First-principles data

| crystal | space group | method | frequency of the lowest Γ-point optical mode (negative values denote imaginary frequencies) [cm-1] |
|---|---|---|---|
| ZrSi5N8 | Pm | GFN1-xTB (tight binding) | 64.77 |
| CSi13 | R3 | GFN1-xTB (tight binding) | 139.6 |